subsurface N_i at the Al-terminated γ-TiAl(110) surface (indices of the four-atom cell, 1.5 N atoms/nm², most stable site up to 2.15 Å deep) was studied in rev-vdW-DF2, where its height of N above the clean surface's top atoms equals -2.68 Å, its distance from N to the nearest Ti equals 2.05 Å, its distance from N to the nearest Al equals 2.06 Å and its Bader charge of N equals -2.14 e. Within rev-vdW-DF2, the N adatom on Rh(100) (the most weakly bound atom of an adsorbed layer of 5.2 N atoms/nm² (3 per cell), with the others left on the surface, most stable site) is found to have a height of N above the clean surface's top atoms of 0.82 Å, a distance from N to the nearest Rh of 2.01 Å, a distance from N to the nearest other N of the layer of 3.81 Å and a Bader charge of N of -0.76 e. Within rev-vdW-DF2, interstitially dissolved N in the subsurface region of TiSi(210) terminated by Si and Ti (axes b < c < a, the most weakly bound atom of an adsorbed layer of 5.1 N atoms/nm² (5 per cell), with the others left on the surface, most stable site 2.15 to 4.3 Å deep) is found to have a height of N above the clean surface's top atoms of -4.06 Å, a distance from N to the nearest Ti of 1.97 Å, a distance from N to the nearest Si of 2.03 Å, a distance from N to the nearest other N of the layer of 4.84 Å and a Bader charge of N of -1.74 e. Within rev-vdW-DF2, subsurface interstitial N under the ferromagnetic Ni(111) surface (the most weakly bound atom of an adsorbed layer of 4.2 N atoms/nm² (2 per cell), with the others left on the surface, most stable site up to 2.15 Å deep) is found to have a height of N above the clean surface's top atoms of -0.82 Å, a distance from N to the nearest Ni of 1.80 Å, a distance from N to the nearest other N of the layer of 3.27 Å, a Bader charge of N of -0.97 e and a change in the slab's magnetic moment of -4.2 μB.